{"compound": "ordered W0.5Mo0.5Ru", "space_group": "Pmm2", "method": "SCAN", "formation energy [eV per atom]": 0.08}